Simulation summary

Compound, Symmetry, Method, Electron effective mass m* [m_e]
cristobalite-type germanium dioxide, P4_12_12, DFT (LDA), 0.44